Simulation summary

| crystal | space group | system | theory | remark | common logarithm of the equilibrium O-to-host atom ratio in solid solution at 100 °C | common logarithm of the equilibrium O-to-host atom ratio in solid solution at 400 °C | common logarithm of the equilibrium O-to-host atom ratio in solid solution at 800 °C |
|---|---|---|---|---|---|---|---|
| Hf | P63/mmc | O at a vacancy trap site, vacancies in equilibrium, under 1 bar of O2, if no compound forms | PBEsol on rescaled r²SCAN geometries | not checked against measurements; a site further from the vacancy may bind it more; beyond the dilute limit, so only a formal value | 41.6 | 21.4 | 12.1 |